{"compound": "L21 AlPd2Ti", "system": "(110) surface plane, 6.6 Å thick", "method": "HSE", "E_vac − E_F [eV]": 4.18}